{"formula": "C6H6(ads) layer on C49-TiSi2(021) (Si-term., a < c < b)", "case": "surface cell area 1.9 nm²", "xc": "RPBE//rev-vdW-DF2", "remark": "not checked against measurements", "mean energy of adsorption per adsorbed species at 0.5 nm⁻² (more negative = stronger binding, zero = unbound) [eV]": 0.18, "mean energy of adsorption per adsorbed species at 1.1 nm⁻² (more negative = stronger binding, zero = unbound) [eV]": 0.18, "mean energy of adsorption per adsorbed species at 1.6 nm⁻² (more negative = stronger binding, zero = unbound) [eV]": 0.20, "mean energy of adsorption per adsorbed species at 2.1 nm⁻² (more negative = stronger binding, zero = unbound) [eV]": 0.20}
{"formula": "NH3* on Rh(211)", "case": "surface cell area 1.07 nm²", "xc": "RPBE//rev-vdW-DF2", "mean energy of adsorption per adsorbed species at 0.9 nm⁻² (more negative = stronger binding, zero = unbound) [eV]": -0.71, "mean energy of adsorption per adsorbed species at 3.7 nm⁻² (more negative = stronger binding, zero = unbound) [eV]": -0.46, "mean energy of adsorption per adsorbed species at 5.6 nm⁻² (more negative = stronger binding, zero = unbound) [eV]": -0.32, "mean energy of adsorption per adsorbed species at 7.5 nm⁻² (more negative = stronger binding, zero = unbound) [eV]": -0.12}
{"formula": "an adlayer of NO on Mo(111)", "case": "1.2 nm² cell", "xc": "rev-vdW-DF2", "remark": "the surface itself rearranges", "mean energy of adsorption per adsorbed species at 15.8 nm⁻² (more negative = stronger binding, zero = unbound) [eV]": -2.63}
{"formula": "adlayer of dmbd on Ru(10-15)", "case": "1.69 nm² cell, dmbd: 2,3-dimethylbutadiene", "xc": "RPBE//rev-vdW-DF2", "remark": "not checked against measurements", "mean energy of adsorption per adsorbed species at 0.6 nm⁻² (more negative = stronger binding, zero = unbound) [eV]": -1.66, "mean energy of adsorption per adsorbed species at 1.2 nm⁻² (more negative = stronger binding, zero = unbound) [eV]": -1.52, "mean energy of adsorption per adsorbed species at 1.8 nm⁻² (more negative = stronger binding, zero = unbound) [eV]": -1.31, "mean energy of adsorption per adsorbed species at 2.4 nm⁻² (more negative = stronger binding, zero = unbound) [eV]": -1.06, "mean energy of adsorption per adsorbed species at 3.0 nm⁻² (more negative = stronger binding, zero = unbound) [eV]": -0.34}